DFT results

hybrid DFT (HSE06) run on MoRh6Si (No. 123) finished: calculated band-gap energy = 0.00 eV